1. orthorhombic TiCoGeSi [Pmn21], (100) slab, 7.6 Å slab: SevenNet-0 (machine-learned potential) surface energy σ 1.12 J/m²